Calculated properties

compound  symmetry  method  lowest zone-center optical phonon frequency (negative if imaginary) [cm⁻¹]
Hf2TiC2N  P-3m1, No. 164  MACE-MPA-0 (machine-learned potential)  92.01
Pb3Ga8  Immm, No. 71  PET-OMat-S (machine-learned potential)  -31.28
Sc2InGaS6  Cm, No. 8  LDA  61.51
Cs3RbCl4  Cmmm, No. 65  PBE  26.52